Within HSE06, interstitial Ir in gallium monoarsenide (q = +2, S = 1/2, approximate Cs symmetry) is found to have a spin population summed over all As atoms of 0.35 electrons, a spin population summed over all Ga atoms of 0.16 electrons and a spin population summed over all Ir atoms of 0.48 electrons.